Calculated properties

Q: What does HSE06 give for a free-standing 2D crystal of MoO$_6$W (under an in-plane biaxial strain of +1.6%)?
A: The mean distance to the closest neighbouring atom is 1.764 angstrom, the thickness between the outermost atoms is 6.196 angstrom, the shortest center-to-vertex distance in the W coordination polyhedron is 1.681 angstrom and the d$_{max}$ from W to its first coordination shell is 2.109 angstrom.

Q: What does r²SCAN give for C$_2$Cr$_4$PSi in P$\bar{6}$m2 (lattice parameters set to Nb$_4$SiC$_2$P values)?
A: The mean distance to the closest neighbouring atom is 2.297 angstrom and the mean distance d$_{avg}$ of the 3 nearest atoms from the Cr site is 2.192 angstrom.

Task: estimate the r²SCAN result for Al$_4$Au$_4$Ni$_3$PdPt$_4$ in I4mm (lattice parameters set to Pt$_4$Ni$_3$PdAu$_4$Ga$_4$ values).
Answer: mean distance to the closest neighbouring atom 2.565 angstrom and mean distance d$_{avg}$ of the 12 nearest atoms from the Al site 2.654 angstrom

Q: What does r²SCAN give for AlGaPSb in P3m1 (+3.38% [0001]/[11$\bar{2}$0] shear strain)?
A: The mean distance to the closest neighbouring atom is 2.449 angstrom, the shortest center-to-vertex distance in the Ga coordination polyhedron is 2.465 angstrom and the d$_{max}$ from Ga to its first coordination shell is 2.650 angstrom.

Task: estimate the PBEsol result for Au$_4$Ni$_3$ in I4/mmm (+2.4% uniaxial deformation along [100], cell otherwise fixed).
Answer: mean distance to the closest neighbouring atom 2.573 angstrom, shortest center-to-vertex distance in the Au coordination polyhedron 2.642 angstrom and d$_{max}$ from Au to its first coordination shell 2.950 angstrom

Task: estimate the r²SCAN result for Mo$_4$Ti$_5$ in P$\bar{3}$m1 (+2.4% biaxial strain parallel to (10$\bar{1}$0), zero out-of-plane strain).
Answer: mean distance to the closest neighbouring atom 2.566 angstrom, shortest center-to-vertex distance in the Ti coordination polyhedron 2.550 angstrom and d$_{max}$ from Ti to its first coordination shell 3.324 angstrom

Task: estimate the r²SCAN result for B$_3$Nb$_2$Zr$_2$ in C2/m (lattice parameters set to Zr$_2$Nb$_2$C$_3$ values).
Answer: mean distance to the closest neighbouring atom 2.234 angstrom and mean distance d$_{avg}$ of the 6 nearest atoms from the B site 2.293 angstrom

Task: estimate the r²SCAN result for Cd$_2$Te$_7$Zn$_5$ in R3m (+1% biaxial strain parallel to (0001), zero out-of-plane strain).
Answer: mean distance to the closest neighbouring atom 2.682 angstrom, shortest center-to-vertex distance in the Te coordination polyhedron 2.652 angstrom and d$_{max}$ from Te to its first coordination shell 2.835 angstrom

Task: estimate the r²SCAN result for Co$_4$Mo$_2$NbTa in P$\bar{4}$m2 (lattice parameters set to TaNbW$_4$Mo$_2$ values).
Answer: mean distance to the closest neighbouring atom 2.762 angstrom and mean distance d$_{avg}$ of the 8 nearest atoms from the Co site 2.766 angstrom

Q: What does r²SCAN give for Au$_2$BaP$_2$ in I4/mmm (lattice parameters set to BaCu$_2$P$_2$ values)?
A: The mean distance to the closest neighbouring atom is 2.663 angstrom and the mean distance d$_{avg}$ of the 4 nearest atoms from the Au site is 2.534 angstrom.

Q: What does HSE06 give for CaGa$_2$Se$_2$Te$_2$ in Cccm (+3.6% biaxial strain parallel to (001), zero out-of-plane strain)?
A: The mean distance to the closest neighbouring atom is 2.640 angstrom, the shortest center-to-vertex distance in the Se coordination polyhedron is 2.455 angstrom and the d$_{max}$ from Se to its first coordination shell is 2.460 angstrom.

Task: estimate the rev-vdW-DF2 result for N in R-3c (+3.6% shear strain between [1-100] and [11-20]).
Answer: mean distance to the closest neighbouring atom 1.111 angstrom, shortest center-to-vertex distance in the N coordination polyhedron 1.111 angstrom and d$_{max}$ from N to its first coordination shell 1.111 angstrom

Q: What does HSE06 give for Cd$_2$Cu$_4$HfS$_8$Sn in Amm2 (+1.6% uniaxial deformation along [100], cell otherwise fixed)?
A: The mean distance to the closest neighbouring atom is 2.391 angstrom, the shortest center-to-vertex distance in the Hf coordination polyhedron is 2.401 angstrom and the d$_{max}$ from Hf to its first coordination shell is 2.403 angstrom.

Q: What does HSE06 give for Sc2GaF9 in P-3m1 (-3.6% uniaxial strain along [0001], other dimensions held)?
A: The mean distance to the closest neighbouring atom is 1.922 angstrom, the shortest center-to-vertex distance in the Sc coordination polyhedron is 1.988 angstrom and the d$_{max}$ from Sc to its first coordination shell is 2.000 angstrom.

Q: What does PBEsol give for Co$_4$Ir$_2$MoTa in Cmmm (+1.5% uniaxial deformation along [001], cell otherwise fixed)?
A: The mean distance to the closest neighbouring atom is 2.578 angstrom, the shortest center-to-vertex distance in the Co coordination polyhedron is 2.559 angstrom and the d$_{max}$ from Co to its first coordination shell is 2.638 angstrom.

Task: estimate the r²SCAN result for Ni3AgIn4 in Im-3m (+2.25% shear strain between [001] and [110]).
Answer: mean distance to the closest neighbouring atom 2.738 angstrom, shortest center-to-vertex distance in the Ag coordination polyhedron 2.738 angstrom and d$_{max}$ from Ag to its first coordination shell 2.796 angstrom

Task: estimate the r²SCAN result for Hf2SnGeO8 in I-4m2 (+2.25% shear strain between [110] and [001]).
Answer: mean distance to the closest neighbouring atom 1.882 angstrom, shortest center-to-vertex distance in the Ge coordination polyhedron 1.754 angstrom and d$_{max}$ from Ge to its first coordination shell 1.764 angstrom

Task: estimate the PBEsol result for FMoTe$_2$ in R$\bar{3}$m (lattice parameters set to CrTe$_2$F values).
Answer: mean distance to the closest neighbouring atom 2.327 angstrom and mean distance d$_{avg}$ of the 6 nearest atoms from the Mo site 2.682 angstrom

Task: estimate the r²SCAN result for Ba$_2$Bi$_2$Cd in Cmc2$_1$ (lattice parameters set to Ba$_2$MgBi$_2$ values).
Answer: mean distance to the closest neighbouring atom 3.226 angstrom and mean distance d$_{avg}$ of the 4 nearest atoms from the Cd site 3.077 angstrom

Q: What does r²SCAN give for Ni$_2$Si$_2$W in I4/mmm (lattice parameters set to NbNi$_2$Si$_2$ values)?
A: The mean distance to the closest neighbouring atom is 2.343 angstrom and the mean distance d$_{avg}$ of the 16 nearest atoms from the W site is 2.923 angstrom.

Q: What does r²SCAN give for CuPdV$_2$ in P4/mmm (+1.5% [001]/[110] shear strain)?
A: The mean distance to the closest neighbouring atom is 2.568 angstrom, the shortest center-to-vertex distance in the V coordination polyhedron is 2.568 angstrom and the d$_{max}$ from V to its first coordination shell is 2.705 angstrom.

Q: What does r²SCAN give for B$_2$N$_4$PSc$_3$ in I$\bar{4}$m2 (lattice parameters set to B$_2$Al$_3$N$_4$P values)?
A: The mean distance to the closest neighbouring atom is 1.810 angstrom and the mean distance d$_{avg}$ of the 4 nearest atoms from the Sc site is 1.942 angstrom.

Task: estimate the HSE06+D3 result for C$_8$H$_4$N$_2$Se$_2$ in P2$_1$/c (lattice parameters set to C$_8$H$_4$N$_2$S$_2$ values).
Answer: mean distance to the closest neighbouring atom 1.280 angstrom and mean distance d$_{avg}$ of the 2 nearest atoms from the Se site 1.870 angstrom

Task: estimate the r²SCAN result for Co$_3$Ir$_3$Mo$_2$ in Pm (+1.5% uniaxial deformation along [100], cell otherwise fixed).
Answer: mean distance to the closest neighbouring atom 2.598 angstrom, shortest center-to-vertex distance in the Ir coordination polyhedron 2.587 angstrom and d$_{max}$ from Ir to its first coordination shell 2.815 angstrom